Calculations on the reaction O-H* + MoO2Br2 → O-MoOBr2(OH)* on β-Si3N4(0001) with 6.0 OH and 6.0 NH per nm² (1.50 nm² cell, gas at 10 Pa) with transition-state theory on optB88-vdW//r²SCAN+rVV10 (remark: r2SCAN+rVV10 missed its lab check on sticking probabilities; a lower path may exist; the product can fall back, so it assumes a further step that takes 1 s; the slab has a lower form; with estimated vibrations) yield a log10 of the site-normalised net rate (s⁻¹) at 150 °C, parallel reactions not considered of -6.5, a log10 of the site-normalised net rate (s⁻¹) at 250 °C, parallel reactions not considered of -7.7, a log10 of the site-normalised net rate (s⁻¹) at 350 °C, parallel reactions not considered of -8.6 and a log10 of the site-normalised net rate (s⁻¹) at 450 °C, parallel reactions not considered of -9.3.

Calculations on the reaction Hf(MeCp)2Me(OMe) → C14H19HfO* + H* (by C-H scission; Hf(MeCp)2Me(OMe) = methoxo(methyl)bis(methylcyclopentadienyl)hafnium) at a full inhibitor layer of butanethiol (bound by BuSH → C4H9S* + ½ H2; 5.7 per nm²), less one molecule per cell, on clean (0001) facet of Ru (1.57 nm² periodic slab, gas held at 10 Pa) with transition-state theory on optB88-vdW//r²SCAN+rVV10 (remark: not checked against measurements; an unconfirmed saddle; assumes that the H is carried off; with estimated vibrations) yield a log10 of the site-normalised net rate (s⁻¹) at 150 °C, parallel reactions not considered of -16.2, a log10 of the site-normalised net rate (s⁻¹) at 250 °C, parallel reactions not considered of -14.0 and a log10 of the site-normalised net rate (s⁻¹) at 350 °C, parallel reactions not considered of -12.4.

With transition-state theory on rev-vdW-DF2//r²SCAN+rVV10, we obtain for the reaction AlEt3 → AlEt2* + Et* (AlEt3 = triethylaluminium) on clean (111) facet of Cu (0.88 nm² periodic slab, gas held at 10 Pa) (remark: this method missed its lab check on sticking probabilities; crowded by its periodic images; the product can fall back, so it assumes a further step that takes 1 s) a log10 of the site-normalised net rate (s⁻¹) at 150 °C, parallel reactions not considered of -1.9, a log10 of the site-normalised net rate (s⁻¹) at 250 °C, parallel reactions not considered of -4.1, a log10 of the site-normalised net rate (s⁻¹) at 350 °C, parallel reactions not considered of -5.6 and a log10 of the site-normalised net rate (s⁻¹) at 450 °C, parallel reactions not considered of -6.6.

Calculations on the reaction [C5H4N]* + Mo(PhEt)2 → [C5H4N]Mo(PhEt)* + PhEt (Mo(PhEt)2 = bis(ethylbenzene)molybdenum) at a full inhibitor layer of pyridine (bound by pyridine → C5H4N* + ½ H2; 4.6 per nm²) on clean (110) facet of Mo (1.54 nm² periodic slab, gas held at 10 Pa) with transition-state theory on r²SCAN+rVV10 (remark: not checked against measurements; a structure isn't fully relaxed; from a constrained structure, not a true saddle; with estimated vibrations) yield a log10 of the site-normalised net rate (s⁻¹) at 150 °C, parallel reactions not considered of -26.8, a log10 of the site-normalised net rate (s⁻¹) at 250 °C, parallel reactions not considered of -22.1 and a log10 of the site-normalised net rate (s⁻¹) at 350 °C, parallel reactions not considered of -18.8.